Calculated properties

## SiH3-covered Si-terminated Mo3Si(110), slab cell with a surface area of 1.35 nm²
rev-vdW-DF2 results
remark: not checked against measurements; lies above a mixture of thinner and denser layers in rev-vdW-DF2
mean formation energy per adsorbate (7.4 per nm², against SiH4(g) and H2(g)): -0.44 eV

## an adlayer of atomic P on Mo/Si-terminated tetragonal MoSi2(110), 1.25 nm² cell
optB88-vdW//rev-vdW-DF2 results
remark: not checked against measurements; at best metastable in rev-vdW-DF2
mean formation energy per adsorbate (16.8 per nm², against PH3(g) and H2(g)): -0.29 eV